{"compound": "Au8Al(101) surface", "space_group": "I4/mmm, tetragonal", "system": "d_slab = 7.2 Å", "method": "HSEsol", "WF [eV]": 4.99}
{"compound": "TiVO4(110) surface", "space_group": "C222_1, orthorhombic", "system": "d_slab = 13.8 Å", "method": "r2SCAN+D3(BJ)", "IP [eV]": 5.38}
{"compound": "TiTaNbIr(110) surface", "space_group": "F-43m, cubic", "system": "d_slab = 8.9 Å", "method": "r2SCAN+SOC", "electronic density of states near the Fermi level (within about 0.2 eV) [states/eV per atom]": 0.926}
{"compound": "Ti7AlO12", "space_group": "P1", "method": "r²SCAN", "theoretical density [g/cc]": 4.589, "mean nearest-neighbour distance [angstrom]": 1.960, "lattice parameter a [angstrom]": 5.200, "b lattice parameter [angstrom]": 5.207, "c [angstrom]": 7.405, "average distance between Al and its 6 nearest neighbours [angstrom]": 1.935}
{"compound": "VW3O8", "space_group": "Immm, orthorhombic", "method": "HSE06", "net spin moment [μ_B/atom]": 0.08}
{"compound": "InSb2Se(010) surface", "space_group": "P-1, triclinic", "system": "d_slab = 20.9 Å", "method": "LDA", "EA [eV]": 4.33}
{"compound": "MgScAu2", "system": "(110) film, about 9 Å thick, with Cu for the outermost Au", "method": "HSE06", "WF [eV]": 3.44}
{"compound": "Ba2CdAsBi(110) surface", "space_group": "Cmc2_1, orthorhombic", "system": "d_slab = 13.7 Å", "method": "LDA", "remark": "doubtful: it includes the strain energy of another functional's geometry", "γ_surf [J m⁻²]": 0.80}
{"compound": "VRh6Ga", "space_group": "P4/mmm, tetragonal", "system": "silver replacing rhodium (next to 8 Rh and 4 V), sublattice concentration 1/24", "method": "r²SCAN", "electronic density of states near the Fermi level (within about 0.4 eV) [states/eV per atom]": 0.796}
{"compound": "cesium metaphosphate", "space_group": "Pnma, orthorhombic", "system": "neutral cesium vacancy, 40 atoms/cell", "method": "r2SCAN+D3(BJ)", "remark": "doubtful: the cell isn't fully relaxed", "calculated maximum bandgap in the neighbourhood of the Fermi energy [eV]": 5.773, "calculated gap between the highest occupied and lowest unoccupied levels [eV]": 0.000}
{"compound": "Bi2Si3O8Br", "space_group": "P1, triclinic", "system": "long dopant–dopant distance", "method": "r²SCAN", "remark": "doubtful: the cells may be in different spin or electronic states, so their differences needn't come from the stated change", "pair interaction energy (negative = attractive) [eV]": -4.895}
{"compound": "Rb2CdZn2O4(110) surface", "space_group": "C2/m, monoclinic", "system": "d_slab = 6.5 Å", "method": "HSE06", "remark": "doubtful: the cells may differ in a second way, such as a distortion that only some of them made, so their differences needn't come from the stated change", "mean nearest-neighbour distance [angstrom]": 2.100}
{"compound": "La2In3Al", "space_group": "Fmmm, orthorhombic", "system": "zirconium replacing lanthanum (14-fold site), sublattice concentration 1/12", "method": "PET-OMAD-S (machine-learned potential)", "remark": "doubtful: it relaxed to a cell whose proportions differ from the given one's by over 8%", "energy of substitution [eV]": 1.04}
{"compound": "uranium oxytelluride", "space_group": "P4/nmm, tetragonal", "system": "neutral oxygen vacancy, 24 atoms/cell", "method": "PBEsol", "average outward displacement of the defect's nearest neighbors [angstrom]": 0.074, "maximum host-atom displacement [angstrom]": 0.074}
{"compound": "TaNbW2Co12", "space_group": "P3m1, trigonal", "method": "r²SCAN", "lattice parameter a [angstrom]": 5.084, "c [angstrom]": 8.164}
{"compound": "Ba3MgGe2(010) surface", "space_group": "Ibam, orthorhombic", "system": "d_slab = 15.3 Å", "method": "HSE12+SOC", "calculated energy band gap [eV]": 0.63}